1. normal Si-Si bond close to the SiO<sub>2</sub>/Si<sub>0.5</sub>Ge<sub>0.5</sub>(001) interface, with the Si<sub>0.5</sub>Ge<sub>0.5</sub> relaxed, 0.7 Å into the Si0.5Ge0.5 from interface 2, total charge 0, reaction: Si-Si + HF → Si-F + H-Si: r²SCAN + harmonic transition-state theory (remark: one path at one site in one model; only H's modes are counted; no tunnelling; not checked against measurements) KIE (k<sub>H</sub>/k<sub>D</sub>) of the forward reaction at 125 °C 4.4, KIE (k<sub>H</sub>/k<sub>D</sub>) of the forward reaction at 400 °C 2.5, reverse H/D kinetic isotope effect at 125 °C 2.3, reverse H/D kinetic isotope effect at 400 °C 1.7
2. reaction chd* → cyclo[CH2CHCHCHCHCH]* + H* on Ru(0001) precovered with 1.9 (MeCp) per nm², 1.59 nm² cell, chd: 1,3-cyclohexadiene: RPBE//rev-vdW-DF2 reaction barrier measured from the adsorbed reactant 0.25 eV
3. hydroxylated α-cristobalite SiO<sub>2</sub>(101) (4.9 OH/nm², single silanols), etch step (*O)TiF3 + H2O(g) → *OH + TiF3(OH)(g) (H2O breaking the last Ti-O back bond; once the site has reacted with 2 HF; Ti in place of the reacting Si atom; the site also has a dative bond to *OH), 1.63 nm² supercell: rev-vdW-DF2//r²SCAN+rVV10 (remark: r2SCAN+rVV10 missed its lab check on barriers; a higher saddle may lie on the way; the saddle covers only a later part of the step; the saddle covers only part of the step) reverse activation barrier measured from an intermediate state 0.79 eV
4. monoclinic zirconia, F–Ge defect pair (F<sub>i</sub>–Ge<sub>Zr</sub>), charge 0, spin 1/2, about C1 symmetry, nucleus: Ge with 4 O at 1.80 to 1.83 Å, part of the defect, 3.57 Å from the atom with the most spin: PBEsol on HSE06 geometries (remark: a lower, rearranged state exists; the isotropic part lacks core polarization) a<sub>iso</sub>(⁷³Ge) 0.20 MHz, ⁷³Ge axial hyperfine parameter b (defined by A∥ = a + 2b) -0.04 MHz
5. molybdenum (space group Im-3m, No. 229), random substitution of molybdenum by chromium, concentration of 6.0 per 100 lattice sites, magnetic moments initialized parallel, no lattice vibrations, isotropic average: LDA + Kubo-Greenwood on PBEsol geometries (remark: the extrapolation to zero broadening is over 20% unsure) single-spin-channel residual resistivity ρ<sub>0</sub> (spin parallel to the initial magnetisation) 2.2 μΩ-cm, residual electrical resistivity of the down-spin subband alone (initial moments taken as spin up) 2.2 μΩ-cm
6. indium gallium oxide (amorphous, 1 In per 1 Ga), O atom (bonded to 4 In at 2.12 to 2.26 Å), defect-free quenched configuration #5: r2SCAN (remark: such values missed their lab check; a learned potential made the glass; the sign means little, as η is near 1) electric quadrupole coupling constant C_Q of the O-17 nucleus 2.69 MHz, EFG asymmetry parameter η 0.93
7. magnesium oxide, Ga–B defect pair (GaMg–BMg), charge +1, spin 1/2, about Cs symmetry, nucleus: O with 6 Mg at 2.09 to 2.12 Å, 2.99 Å from the atom with the most spin: HSE06 (remark: this charge is never the stable one) ¹⁷O A<sub>iso</sub> -7.59 MHz, anisotropic ¹⁷O hyperfine coupling constant b (A∥ = a + 2b) -0.36 MHz, ¹⁷O quadrupolar coupling constant C<sub>Q</sub> 0.45 MHz, EFG asymmetry parameter η 0.07, Voronoi spin population of the atom 0.002 electrons, site-projected net spin of s character (PAW sphere) 0.001 electrons
8. alpha-alumina (space group R-3c, No. 167), Zr–Si defect pair (ZrAl–SiAl), lowest-energy configuration for each charge state: DD-r²SCAN (remark: not checked against measurements) lowest principal value of the elastic dipole tensor for q = -2, E<sub>F</sub> = E<sub>VBM</sub> (positive = expansive) 16.8 eV, second-largest principal value of the elastic dipole tensor P<sub>ij</sub> at q = -2 with the Fermi level at the valence band edge (positive sign for expansion) 60.9 eV, maximum eigenvalue of the elastic dipole tensor P<sub>ij</sub> for q = -2 and E<sub>F</sub> = E<sub>VBM</sub> (positive = expansive) 60.9 eV
9. reaction of the F⁻ anion with Sc(OH)F(H<sub>2</sub>O)–NHSc(OH)<sub>2</sub>(H<sub>2</sub>O) (model compound for ScN) that cleaves the Sc–N linkage in water, 3 extra explicit H2O, [etchant] = 1 M, incoming ligand coordinates to the metal first: LC-ωPBE-D3(BJ)/SMD//B3LYP-D4 (remark: this method missed its lab check; includes the metal's uptake of water; the metal may hold too few waters; forms with a further bridge, which can be much lower, were left out) ΔG of the reactant complex vs. separated reactants (25 °C) -45.9 kJ mol⁻¹, ΔG<sub>TS1</sub> relative to the sum of the isolated reactants (Sc–F bond making, T = 25 °C) -14.7 kJ mol⁻¹, Gibbs free energy of the intermediate (bond intact, new non-water ligand on the metal) relative to the separated reactants at 25 °C -73.0 kJ mol⁻¹, free-energy change from the separated reactants to the second transition state (Sc–N bond scission accompanied by hydrogen transfer) at 25 °C -24.0 kJ mol⁻¹, relative Gibbs energy of the post-reaction complex (25 °C, separated reactants as zero) -133.7 kJ mol⁻¹
10. tungsten disilicide, step edge parallel to [1-11] between (110) terraces, C11b phase, 13.7 Å terraces on the (4 3 -1) vicinal, unreconstructed step one layer high, edge termination lowest in energy in PBEsol at mid μ, least-coordinated Si is 5-fold coordinated, stoichiometric: PBEsol (remark: the same calculation in r2SCAN+rVV10 missed its lab check) step energy per repeat unit along the edge 454 meV, step line energy 100.5 meV/Å
11. rearranged amorphous Si<sub>3</sub>N<sub>4</sub> with NH<sub>2</sub> and NH, then modified by adding 0.9 HF per nm², recoil ejection of SiF from the surface, single-trajectory MD, 17.08 eV recoil of the whole SiF group along the outward surface normal, 3 Si-N bonds to the surface, Si 2.60 Å below the highest atom, 1.16 nm² cell, 0 K, departing fragment including ligands taken along by the kicked atoms and excluding any that broke off: r²SCAN molecular dynamics (remark: a learned potential made the glass) rise of the departing fragment at 6.48 fs 0.53 Å, rise of the departing fragment at 13.16 fs 1.01 Å, rise of the departing fragment at 21.65 fs 1.51 Å, rise of the departing fragment at 33.05 fs 2.00 Å, rise of the departing fragment at 49.48 fs 2.52 Å, rise of the departing fragment at 67.75 fs 3.00 Å
12. a-In–Ga–Zn–O with cation ratio In:Ga:Zn = 1:3:6, In atom (with a share of the trapped electrons; neighbours O at 2.16, 2.19, 2.24 and 2.27 Å; nearest metal In at 2.84 Å; 2.75 Å from the defect) at interstitial H (charge -1; as a hydroxyl; nearest metals Zn at 2.5 Å, Zn at 2.6 Å, In at 2.7 Å, In at 2.8 Å and In at 3.1 Å): r2SCAN (remark: not checked against measurements; a learned potential made the glass; metals trap two of the electrons, and in HSE06 such forms are almost never as stable as charge +1; without the cell's charged background, about 0.2 eV higher per unit of positive charge; with the core hole its sign may differ) ΔE<sub>B</sub>(In 1s, initial state) with respect to the pristine-film In average 0.36 eV, initial-state In 1s core-level shift (CLS) from the same atom's binding energy in the pristine structure 0.35 eV
13. gallium phosphide (space group F-43m, No. 216), Si substituting for P at the Ga core of the full 60° dislocation, Burgers vector 1/2⟨110⟩, line along ⟨110⟩, glide plane (111), core structure: glide set, with a 5/7 ring and a single period, one defect per 15.4 Å of line: HSE06 on r²SCAN geometries (remark: not checked against measurements) thermodynamically stable defect charge state at the core, midgap Fermi level -1 e, thermodynamically stable defect charge state in bulk, midgap Fermi level -1 e, 0/-1 charge-state transition energy in the bulk crystal, away from the dislocation, referenced to the bulk valence band edge 0.14 eV
14. hydroxylated monoclinic HfO2(-111), with 2.3 terminal OH and 2.3 bridging OH per nm², C atom (in C8H19N2OW; bonded to N and 3 C; one of 2 alike) of the adsorbed product of the step O-W(NtBu)2(NMe2)* + H2O → O-W(NtBu)2(OH)* + HNMe2 (earlier: W(NtBu)2(NMe2)2 binds at O-H and loses NMe2 as HNMe2), coverage 0.76 per nm²: r²SCAN ΔSCF on r²SCAN+rVV10 geometries (remark: not checked against measurements; the product may have lower forms) core-level C 1s binding-energy shift (relative to C bonded to N and 3 C in gaseous W(NtBu)2(NMe2)2) -0.03 eV, initial-state part of the C 1s shift (relative to C bonded to N and 3 C in gaseous W(NtBu)2(NMe2)2) 0.88 eV, final-state (screening) part of the C 1s shift (relative to C bonded to N and 3 C in gaseous W(NtBu)2(NMe2)2) -0.91 eV
15. glassy Ta<sub>2</sub>O<sub>5</sub>, reaction Ta-O + HBr → Ta-Br + H-O of one molecule with one Ta-O bond, attack at the Ta of one TaO6 unit, 1.9 Å bond taken as typical, leaving O shared by 3 Ta at 125° and 140° to this bond: PBE0-D3(BJ) on r²SCAN+rVV10 geometries (remark: a learned potential made the glass) theoretical band gap E<sub>g</sub> at Γ of the pristine host (no molecule present) 5.52 eV
16. substitutional Co on Ru sites at the RuAl(110)/TiN(111) interface (Ti-terminated TiN), A = 1.64 nm² per solute, coincidence lattice of 13:21 surface meshes, azimuthal rotation 11.3°, TiN strained by 1.7% and -1.2%: r2SCAN (remark: this method missed its lab check; an idealized interface, with no sites tried inside the TiN; the conductor would break within itself first) Rice-Wang change in cleavage work per impurity atom (negative when embrittling), impurity left on the RuAl side of the cleaved interface -0.21 eV, segregation-induced change in W<sub>sep</sub> per unit area (solute staying on the RuAl fracture surface) -0.02 J/m2
17. hexagonal lanthanum oxide, Co-on-La substitution (CoLa), charge 0, spin 2, about Cs symmetry, nucleus: La with 7 O at 2.37 to 2.83 Å, 3.95 Å from the atom with the most spin, mean of 2 alike: r²SCAN on HSE06 geometries Voronoi spin population of the atom 0.005 electrons
18. Mo3Al (space group Pm-3n), Ar trapped at a vacancy of Mo, Ar next to 6 Mo and 4 Al, including the vacancy's formation, Ar taken from Ar gas, removed Mo referred to the pure element: RPBE on rescaled r²SCAN geometries (remark: not checked against measurements) dissolution energy neglecting zero-point vibrations 9.32 eV, impurity solution energy after r2SCAN zero-point correction 9.35 eV
19. reaction RhCp(CO)2* → Rh(CO)2* + (Cp)* on Rh(211) precovered with 7.9 O per nm², 1.78 nm² surface supercell: rev-vdW-DF2 (remark: this method missed its lab check on clean surfaces' barriers; the layer rearranges into a higher form than its reference, and a lower one may exist; the clean surface's value is doubtful) transition-state destabilization relative to the clean surface, both energies referenced to the gas (positive = less stable) 2.96 eV
20. bare Ge(100), with buckled dimers (p(2×2)), C atom (bonded to 2 H, C and S) of intact adsorbed BuSH, coverage 0.78 per nm²: r²SCAN ΔSCF on r²SCAN+rVV10 geometries (remark: not checked against measurements) initial-state part of the C 1s shift (relative to C bonded to 2 H, C and S in gaseous BuSH) 1.23 eV
21. O_i in a-In-Ga-Zn-O (In:Ga:Zn = 1:3:2), site whose relaxed q = 0 state is a peroxy group, bonds in Å: first O to Ga 1.88 and Zn 2.05, second O to Zn 2.13 and In 2.21: DD-PBE0 (remark: a learned potential made the glass; not checked against measurements, and a related check on crystals missed; a single hole may be bound too weakly; one site in one model; includes a lasting rearrangement of the glass) acceptor level (1−/0) below E<sub>c</sub> 1.15 eV, double acceptor level (2−/1−) below E<sub>c</sub> 2.03 eV, acceptor level (1−/0) above E<sub>v</sub> 2.81 eV, double acceptor level (2−/1−) above E<sub>v</sub> 1.93 eV
22. cassiterite (tin dioxide), Zn–Al defect pair (ZnSn–AlSn), charge -2, spin 1/2, about Cs symmetry, nucleus: Sn with 6 O at 2.06 to 2.10 Å, 3.56 Å from the atom with the most spin: r²SCAN on HSE06 geometries (remark: the isotropic part lacks core polarization) a<sub>iso</sub>(¹¹⁹Sn) 29.7 MHz, axial component b of the tin-119 hyperfine tensor (A∥ = A<sub>iso</sub> + 2b) -0.42 MHz
23. aluminum nitride, Zr–Sc defect pair (ZrAl–ScAl), charge -1, spin 1, about Cs symmetry, nucleus: N with 2 Al at 1.80 Å, 1 Zr at 2.09 Å and 1 Sc at 2.12 Å, 2.09 Å from the atom with the most spin: PBEsol on HSE06 geometries (remark: the sign means little, as η is near 1) C<sub>Q</sub>(¹⁴N) -0.60 MHz
24. reaction MoH(Cp)* → Mo(Cp)* + H* on Mo/Si-terminated tetragonal MoSi2(110): RPBE//rev-vdW-DF2 (remark: this method puts whole depositions too far uphill) reaction energy at infinite separation of the adsorbed species 0.62 eV
25. 4H-silicon carbide, H–Ga defect pair (H<sub>i</sub>–Ga<sub>Si</sub>), at a cubic (k) Si lattice site, total spin moment 1 μB in the -1 charge state and 0 μB in the -2 charge state: DD-r²SCAN (remark: one charge is never the lowest (negative U); the pair isn't bound at some charges; from an extrapolated curve; such barriers missed their lab check, and real ones can be far lower) classical barrier for hole capture at charge state -2 (configuration-coordinate diagram) 0.82 eV
26. outward migration of oxygen at Ti(0001), initial state: most stable subsurface site down to 2.15 Å, final state: most stable surface site, 1.9 O atoms nm⁻²: rev-vdW-DF2 + harmonic transition-state theory (remark: this method missed its lab check; magnetic, but relaxed without spin) log10 k (k in s⁻¹) at 200 °C 3.8, log10 k (k in s⁻¹) at 300 °C 5.4, log10 k (k in s⁻¹) at 400 °C 6.6
27. gas-phase ligand transfer Ir(hfacac)(CO)<sub>2</sub> + Al(CH<sub>3</sub>)<sub>3</sub> -> Ir(CH<sub>3</sub>)(CO)<sub>2</sub> + Al(hfacac)(CH<sub>3</sub>)<sub>2</sub>, hfac: hexafluoroacetylacetonate: PBE0-D3(BJ)//ωB97X-D3(BJ) (remark: not checked against measurements) activation enthalpy ΔH‡ at 298 K for the singlet pathway from isolated reactants 9.9 kJ mol⁻¹
28. the reaction cyclo[C(CH3)(SiI)CHCHCHCH]* → cyclo[C(CH3)(Si)CHCHCHCH]* + I* on Si-terminated ZrSi2(021) (axes c < a < b): r²SCAN+rVV10//rev-vdW-DF2 (remark: the same calculation in rev-vdW-DF2 missed its lab check) reaction barrier measured from the adsorbed reactant 0.35 eV
29. reaction Co(tmeda)Cl2* → Co(CH3N(CH2)CH2CH2N(CH3)CH3)Cl2* + H* on Si-terminated CoSi2(111) precovered with 8.1 H per nm², 1.49 nm² cell, tmeda: tetramethylethylenediamine: optB88-vdW//rev-vdW-DF2 (remark: the same calculation in rev-vdW-DF2 missed its lab check on clean surfaces' barriers; the layer has a lower arrangement that the search missed; the barrier may be far too high, as the path may not begin at the reactant's lowest pose) apparent activation energy relative to the gas-phase reactant -0.29 eV
30. Ni(CH<sub>2</sub>CHCH<sub>2</sub>)<sub>2</sub>* scission to Ni(CH<sub>2</sub>CHCH<sub>2</sub>)(CH<sub>2</sub>CHCH)* + H* over Ni-terminated δ-phase Ni<sub>2</sub>Si (100) (lattice axes b < a < c) carrying 6.7 preadsorbed CH<sub>3</sub> per nm², 1.05 nm² surface supercell: r²SCAN+rVV10//rev-vdW-DF2 (remark: the same calculation in rev-vdW-DF2 missed its lab check on clean surfaces' barriers; the surface itself rearranges; the layer rearranges into a higher form than its reference, and a lower one may exist; getting through the layer probably has a higher barrier; it binds differently on the clean surface) transition-state destabilization relative to the clean surface, both energies referenced to the gas (positive = less stable) 2.86 eV
31. Si2N2O (space group Cmc21), Al on Si's site next to P on Si's site, charge +1, spin 1/2, about C1 symmetry: HSE06 spin population summed over all Al atoms 0.00 electrons, spin population summed over all N atoms 0.94 electrons, spin population summed over all O atoms 0.06 electrons, spin population summed over all P atoms 0.00 electrons, spin population summed over all Si atoms 0.00 electrons
32. gallium zinc oxide (amorphous, 5 Ga per 1 Zn), O atom (bonded to 3 Ga and 1 Zn; 2.41 Å from the defect) at an O vacancy holding two H (charge 0; as two H on metals; the missing O was bonded to 3 Ga; nearest metals Ga at 1.9 Å, Ga at 2.1 Å, Ga at 2.6 Å, Ga at 3.0 Å and Ga at 3.4 Å): HSE06 on r²SCAN geometries (remark: such values missed their lab check; a learned potential made the glass) electric quadrupole coupling constant C_Q of the O-17 nucleus 4.62 MHz